Computed values

Calculations on a technetium-for-hafnium substitution in baddeleyite-type hafnium(IV) oxide (charge -1, spin 1, about C1 symmetry, nucleus: O with 3 Hf at 2.08 to 2.13 Å, 2.66 Å from the atom with the most spin) with DD-PBE0 on HSE06 geometries yield a Fermi contact hyperfine coupling a_iso of ¹⁷O of -14.4 MHz, an anisotropic ¹⁷O hyperfine coupling constant b (A∥ = a + 2b) of -3.01 MHz, a ¹⁷O quadrupolar coupling constant CQ of 1.57 MHz and a spin density integrated over the atom's Voronoi cell of 0.045 electrons.
With r2SCAN on HSE06 geometries, we obtain for a complex of a Ca-on-Al substitution and a Zr-on-Al substitution (Ca_Al–Zr_Al) in α-Al2O3 (charge +1, spin 1/2, about C1 symmetry, nucleus: O with 3 Al at 1.86 to 1.93 Å, 1 O at 2.12 Å and 1 Ca at 2.13 Å, 2.12 Å from the atom with the most spin) (remark: in a test radical the isotropic part was over 25% off the all-electron value) a Fermi contact hyperfine coupling a_iso of ¹⁷O of -84.6 MHz and an anisotropic ¹⁷O hyperfine coupling constant b (A∥ = a + 2b) of -67.7 MHz.